Computed values

DFT (r2SCAN) predicts that BeMg2Zn2Te5 [#160] (ε_[1-100] = -1.2%, uniaxial) has a strain energy of 0.735 meV/atom and an axial stress under uniaxial loading (tensile positive) of -0.669 GPa.